Simulation summary

MgZn4Se4Te (space group Cm)
functional: PBEsol+U
theoretical band gap: 1.29 eV

CaZrO3 (calcium zirconium trioxide) (space group R-3c), keeping the SrZrO3 lattice
functional: M05-2X
theoretical band gap: 8.59 eV